DFT (r2SCAN) gives the 99Ru Mössbauer spectrum of YRuGa4 (P21/m) a Ru Mössbauer shift δ (w.r.t. Ru metal) of -0.39 mm/s, a nuclear quadrupole coupling constant of ruthenium of 0.35 mm/s, a principal EFG component V_zz at the Ru site of 4.54 ×10²¹ V/m² and an asymmetry parameter η of the Ru EFG tensor of 0.98.
DFT (r2SCAN) gives NbCo4Cu (F-43m, cubic) a plasma frequency ω_p of 3.75 eV, a Fermi-surface rms average of v_F of 2.48 ×10⁵ m/s, an interconnect figure of merit ρλ of 9.35 ×10⁻¹⁶ Ω m² and a degree of spin polarization of the current of -4 %.
r2SCAN+rVV10 predicts that RbEuCl3 (Pnma, orthorhombic) has a Eu local moment of 6.86 μ_B.
DFT (r2SCAN) gives Mg8Ni2Rh (C2/m, monoclinic) an interband ε_2 at 0.5 eV of 101, an interband ε_2 at 0.75 eV of 62, an interband ε_2 at 1 eV of 27, an interband ε_2 at 1.25 eV of 17, an interband ε_2 at 1.5 eV of 18 and an interband ε_2 at 2 eV of 17.